Simulation summary

| formula | case | theory | minimum N-Ru distance between adsorbate N and surface Ru [Å] |
|---|---|---|---|
| BuNH2 adsorbed on Ru(0001), with a quarter layer of O in hcp hollows (2×2) | molecularly adsorbed at 0.99 per nm² | vdW-DF2 | 2.33 |